A manganese atom occupying an yttrium lattice site in cubic Y₂O₃ in #206 (8a position with (x, y, z) = (0, 0, 0)) was studied in HSE, where its zero-phonon line (ZPL) for electron capture at q = 0 equals 3.05 eV, its E_rel (e⁻ capture at q = 0) equals 1.65 eV, its average vibrational quantum for electron capture by a centre of charge 0 equals 61 meV, its Huang–Rhys factor S (lower bound, electron capture, q = 0) equals 27.1, its configuration-coordinate crossing-point barrier for electron capture by the 0 charge state equals 0.30 eV and its photoluminescence peak energy for radiative recombination of a conduction-band electron with the defect in charge state 0 equals 1.40 eV.

A magnesium atom occupying a copper lattice site in SrCuInS₃ in #11 (at the allowed chemical potentials that minimize its formation energy) was studied in r²SCAN with HSE06 band edges (remark: further charges may be stable), where its ΔEf(q = +1) with the Fermi energy at the VBM equals 0.03 eV and its ΔEf(q = -1) with the Fermi energy at the VBM equals 3.38 eV.

Within HSE, Snᵢ diffusion in TiO₂ in #141 (anatase, net charge +4) (remark: In r2SCAN a form with the displaced host atom further from the guest, or the host further rearranged, lies up to 0.2 eV below the lowest compact form) is found to have a migration barrier in all three dimensions of 1.61 eV.

Within r²SCAN, a (101̄)-oriented surface of Mo₂S₃ in #11 (S-terminated, with S and MoS beneath) is found to have a shift of the outer S atoms toward the vacuum, relative to the slab midplane of -0.05 angstrom.

A (011̄2)-oriented surface of skutterudite Rh₂Ge₃Se₃ (Ge-terminated, with Ge₂Se₂ beneath, from the bulk band edges) was studied in HSE, where its electron affinity equals 3.7 eV.

Within r²SCAN with HSE06 band edges, Cr on Ge's site in CaGeO3 in I41/a (site 4a at 0 0.25 0.12) (remark: further charges may be stable) is found to have a zero-phonon line (ZPL) for electron capture at q = +2 of 2.76 eV, an E_rel (e⁻ capture at q = +2) of 1.03 eV, an average vibrational quantum for electron capture by a centre of charge +2 of 88 meV, a Huang–Rhys factor S (lower bound, electron capture, q = +2) of 11.7, a configuration-coordinate crossing-point barrier for electron capture by the +2 charge state of 0.73 eV and a photoluminescence peak energy for radiative recombination of a conduction-band electron with the defect in charge state +2 of 1.73 eV.

Within PBE0, a defect pair of silicon on the nitrogen site and a boron atom occupying a silicon lattice site in β-Si₃N₄ (remark: B_Si–Si_N can rearrange into a lower defect) is found to have a (2+/+) level relative to the valence band maximum of 1.90 eV.

A (011̄)-oriented surface of ordered TiGe₀.₁₂₅Si₀.₈₇₅ in #2 (TiSi-terminated, with TiGe beneath) was studied in r²SCAN, where its work function Φ equals 3.9 eV.

A hydrogen interstitial in Ruddlesden-Popper Sr₂TiO₄ (at the allowed chemical potentials that minimize its formation energy) was studied in r²SCAN with HSE06 band edges (remark: further charges may be stable), where its defect formation energy E^f for a mid-gap Fermi level equals 0.11 eV.

GeAsSe in #52 was studied in HSE, where its calculated 1L band gap equals 2.75 eV.

The (010) surface of BPS4 in I222 (ending in 2 S over BP, from the bulk band edges) was studied in r²SCAN+rVV10, where its ionization potential equals 6.1 eV.

Within HSE, P on Si's site next to a vacancy of O in HfSiO4 in I41/amd (remark: shallow levels aren't counted) is found to have a highest stable charge state of 3 e and a lowest charge at which the defect is stable of -3 e.